Computed values

## PtGeSTe (C2/m, no. 12)
GGA-PBEsol results
DOS within ~0.2 eV of EF: 0.491 states/eV per atom

## CrIr3 (Pm-3m, no. 221)
v2-sregTM results
DOS within ~0.2 eV of EF: 0.700 states/eV per atom
Fermi-surface average of vF: 5.641 10⁵ m/s
spin polarisation in the vicinity of the Fermi level: 43.26 %
largest atomic spin magnetic moment: 1.969 Bohr magnetons

## Mg2AuZn3 (R-3m, no. 166)
r²SCAN-L results
DOS within ~0.2 eV of EF: 0.260 states/eV per atom

## MoPt2-type VNi2
r²SCAN+rVV10 results
DOS within ~0.2 eV of EF: 0.807 states/eV per atom
Fermi-surface average of vF: 3.664 10⁵ m/s

## LuMn2Si2 (I4/mmm, no. 139)
PBEsol+SOC results
DOS within ~0.2 eV of EF: 0.516 states/eV per atom
largest atomic spin magnetic moment: 1.751 Bohr magnetons
highest atom-resolved orbital moment mL in absolute value: 0.025 Bohr magnetons

## Zr2PdAu (P4/mmm, no. 123)
HSE06 hybrid DFT results
DOS within ~0.2 eV of EF: 0.788 states/eV per atom
Fermi-surface average of vF: 6.167 10⁵ m/s

## RhNiCu2 (Fm-3m), on the lattice of RhNiZn2
LDA (VWN) results
DOS within ~0.2 eV of EF: 1.498 states/eV per atom
Fermi-surface average of vF: 1.666 10⁵ m/s
spin polarisation in the vicinity of the Fermi level: -62.20 %
largest atomic spin magnetic moment: 0.596 Bohr magnetons

## VTa (Cmmm, no. 65), on the lattice of VMo
HISS results
DOS within ~0.2 eV of EF: 1.068 states/eV per atom
Fermi-surface average of vF: 5.292 10⁵ m/s